[r2SCAN+rVV10] Fe2P-type Pd₂Si (10-10) on a hexagonal GaS (0001) substrate: shortest distance across = 2.42 Å, interface dipole = 0.59 eV
[r2SCAN+rVV10] cubic CoSi (111) on an orthorhombic ZrGeTe₄ (010) substrate (remark: this method failed a lab check: work of separation): work of separation = 1.20 J/m²
[r2SCAN with HSE06 band edges] ErGa₂/β-Ga₂O₃ (001) Schottky contact (remark: this method failed its lab check; 4f levels left out): electron barrier = -0.12 eV, hole barrier = 4.30 eV
[r2SCAN+rVV10 with HSE06 band edges] PtSeTe on HfNI: electron barrier from the lower sheet into the upper = 0.203 eV
[r2SCAN+rVV10] orthorhombic BeSiN₂ (100) on a monoclinic Ta₂O₅ (100) substrate: work of separation = 2.56 J/m², shortest distance across = 1.67 Å, interface dipole = -0.09 eV
[r2SCAN+rVV10 with HSE06 band edges] Re (0001) on a tetragonal zirconia-structured HfO₂ (101) substrate: electron barrier = 2.32 eV
[r2SCAN with HSE06 band edges] NiSb/GaN (0001) Schottky contact (remark: this method failed its lab check): electron barrier = 1.07 eV, hole barrier = 2.09 eV
[r2SCAN+rVV10] tetragonal Sn (100) on a cubic MgAl₂O₄ (110) substrate: shortest distance across = 2.18 Å, interface dipole = -0.03 eV
[HSE06 + SOC] Ge/Ga₀.₅₆₂₅Al₀.₄₃₇₅As heterostructure on a (110) Ge substrate (remark: this method failed a lab check: barrier for electrons): electron barrier from the first layer into the second = 0.330 eV
[r2SCAN+rVV10] P21/c Ba3P14(011) on Pmn21 Cu2MgSiSe4(010): work of separation = 0.36 J/m², shortest distance across = 2.20 Å, interface dipole = -0.29 eV
[r2SCAN+rVV10 with HSE06 band edges] orthorhombic Sb₂S₃ (100)/orthorhombic perovskite BaTiO₃ (010) heterojunction: valence offset (film less substrate) = 1.64 eV, conduction offset (film less substrate) = -0.09 eV
[r2SCAN+rVV10 with HSE06 band edges] hexagonal AlN (10-10)/monoclinic Ba₂TiO₄ (010) heterojunction: valence offset (film less substrate) = -0.24 eV, conduction offset (film less substrate) = -0.36 eV
[r2SCAN] Sm₀.₇Nb₀.₃O₁.₈/4H-SiC interface (remark: a learned potential made the glass): insulator density = 6.501 g/cm³, insulator's optical permittivity = 4.166
[r2SCAN+rVV10 with HSE06 band edges] MoTe2 on InSe: electron barrier from the lower sheet into the upper = 0.290 eV
[HSE06 + SOC] GaAs/GaP₀.₃₁₂₅As₀.₆₈₇₅ heterostructure on a (001) GaAs substrate: electron barrier from the first layer into the second = 0.163 eV, hole barrier from the first layer into the second = 0.083 eV, calculated first layer's gap = 1.304 eV, calculated second layer's gap = 1.550 eV
[r2SCAN+rVV10] Re (0001) on a SrO-terminated SrTiO₃ (001) substrate (remark: the interface didn't stay intact): spacing = 2.48 Å